1. a free-standing (110) film of 4 cation layers cut from polar orthorhombic (Pca21) HfO2, polar axis c, bare: r2SCAN+rVV10 (remark: this method missed its lab check) interlayer relaxation between cation layers 1 and 2 relative to the bulk (numbered from the surface, averaged over both faces) -22.6 %, interlayer relaxation between cation layers 2 and 3 relative to the bulk (numbered from the surface, averaged over both faces) 15.3 %
2. free-standing (010) slab of nonpolar orthorhombic (Pbcn) Hf0.5Zr0.5O2 with 4 cation layers, orientation given in the axes of a 4.9 × 5.7 × 5.2 Å cell, Hf planes alternating with Zr planes, both faces clean: r2SCAN+rVV10 (remark: this method missed its lab check) bulk-referenced out-of-plane strain between cation planes 1 and 2 (labeled from the higher-vacuum-level side) -2.0 %, bulk-referenced out-of-plane strain between cation planes 2 and 3 (labeled from the higher-vacuum-level side) -0.8 %, bulk-referenced out-of-plane strain between cation planes 3 and 4 (labeled from the higher-vacuum-level side) -2.7 %